Computed values

* 1T-silicon ditelluride in P-3m1, Al substitutional on Si, 6.25% Al doping: MS0 density of states within about 0.4 eV of the Fermi level 0.403 states/eV per atom
* tetragonal AgPbTeF in P4/nmm: DFT-HSE06 volume 23 Å³ per atom
* Co3RhTe4Br4 in R3m: HISS electron effective mass 0.53 electron masses
* RbPdF6 in R-3m: DFT-r2SCAN lattice constant a 7.650 Å, lattice constant c 7.485 Å, density 4.017 g/cm³, mean distance to the nearest neighbour 2.007 Å, shortest distance between two atoms 1.879 Å
* tetragonal MgRu2Ge2 in I4/mmm, Os substitutional on Ru, 1 out of 10: DFT-PBEsol density of states within about 0.4 eV of the Fermi level 0.380 states/eV per atom
* tetragonal TiRh8 (1 1 0) surface in I4/mmm, 11.4 Å slab: DFT-HSE06 calculated band gap 0.0 eV
* rhombohedral CsRb3Au4 (10-10) surface in R-3m, 8.3 Å slab: DFT-HSE06 ionization energy 3.9 eV
* Cs2Y2S3Te in P3m1, (11-20) surface, 4.1 Å film: DFT-HSE06 calculated smallest direct gap 3.246 eV
* rhombohedral ZrSHBr in R3m: rVV10 electron effective mass 0.87 electron masses
* monoclinic ZrV2SnSe8 in C2: r2SCAN+D3(BJ) density of states within about 0.4 eV of the Fermi level 0.422 states/eV per atom, spin polarisation near the Fermi level 64.20 %, largest spin moment on one atom 1.455 μB
* Cd2SiGeP4 in I-4: SevenNet-0 (machine-learned potential) formation energy -0.2 eV per atom
* tetragonal Cd7Se5Te2 in I-4m2, neutral antisite Cd on the Te sublattice, supercell of 28 atoms: DFT-r2SCAN (remark: doubtful: the moment doesn't fit the electron count, so bands are partly filled on this k-mesh) net spin moment of the cell 0.751 μB, largest spin moment on one atom 0.089 μB
* Pt2Co5Al7 in P2/m: DFT-PBEsol volume 12 Å³ per atom
* orthorhombic SrCaMgP2 in Cmc21: DFT-HSE06 calculated band gap 1.8 eV
* orthorhombic Ba2ZnBi2 (1 0 0) surface in Cmc21, 4.9 Å slab: DFT-PBEsol surface energy 0.5 J/m²
* cubic V12AsP3 in Fm-3: DFT-PBEsol formation energy -0.7 eV per atom